Simulation summary

Crystal  Space group  Case  Theory  Remark  Result
monoclinic MoS₃Te₉W₅  Cm, #8  far configuration  r²SCAN+rVV10  -  energy change ΔE on forming the pair from isolated defects 0.000 eV
monoclinic HfPt₂S₂Se₄  C2/m, #12  -  HSE06+D3  -  mean layer spacing 5.944 Å
trigonal AsB₃In₃P₅  P3m1, #156  Ga incorporated on the B sublattice (GaB) (next to 3 As and 1 P), site fraction 1/9  HISS  doubtful: the average over energy may be far from the value at the Fermi level itself, and can even change the other way  electronic density of states near the Fermi level (within about 0.4 eV) 0.010 states/eV per atom
monoclinic C₇Ge  Cm, #8  -  AM05  -  me* 0.41 mₑ
trigonal As₂CaNi₂Y  P-3m1, #164  -  r2SCAN  -  electronic density of states near the Fermi level (within about 0.4 eV) 0.516 states/eV per atom
(100) tetragonal Sc₂Zn surface  I4/mmm, #139  9.8 Å thick film  HISS  -  work function φ 3.4 eV
(001) tetragonal Au₂CaMg₄ surface  P4₂/mnm, #136  8.9 Å thick film  HSE06  -  theoretical VBM–CBM gap 0.0 eV
rhombohedral Cl₆Na₂Zr  R-3, #148  2D sheet, number of layers: 3  MS-PBEl  -  electron affinity 4.1 eV
(10-10) hexagonal CrRh₂ surface  P-62m, #189  18.4 Å thick film  PBEsol  -  theoretical VBM–CBM gap 0.0 eV
BaAuIn2Ge  I4mm  neutral In-on-Au antisite, 25-atom cell  AM05  -  electronic density of states near the Fermi level (within about 0.4 eV) 0.337 states/eV per atom
rhombohedral Ag₂Ba₄Ga  R-3m, #166  Cd incorporated on the Ag sublattice (CdAg), site fraction 1/8  r2SCAN  -  substitutional energy -0.2 eV
trigonal HgS₅SeZn₅  P3m1, #156  P incorporated on the S sublattice (PS) (site 5 of 5), site fraction 1/20  r²SCAN+D3(BJ)  -  theoretical maximum gap around the Fermi energy 1.431 eV; theoretical HOMO-LUMO energy gap ΔEHL 0.000 eV
In₂LaPd₄  -  thin (101)-oriented layer, ~9 Å thick, indexed on the ordered crystal's axes, outermost In replaced by Ga  PBEsol  -  electronic density of states near the Fermi level (within about 0.2 eV) 0.457 states/eV per atom
(110) cubic AlFeHfRh surface  F-43m, #216  10.8 Å thick film  PBEsol  -  work function φ 4.5 eV
orthorhombic Ga₃Ir₄NiY₂  C222, #21  Ge incorporated on the Ga sublattice (GeGa) (4-fold site), site fraction 1/9  r²SCAN+SOC  -  electronic density of states near the Fermi level (within about 0.4 eV) 0.633 states/eV per atom
monoclinic CMn₂ScSi₂Y  Cm, #8  Cu incorporated on the Mn sublattice (CuMn) (site 1 of 2), site fraction 1/8  HSEsol  -  electronic density of states near the Fermi level (within about 0.4 eV) 0.404 states/eV per atom; spin polarization near EF 11.98 %; net spin magnetic moment per cell 17.74 μB; highest spin magnetic moment among all atomic sites 2.852 μB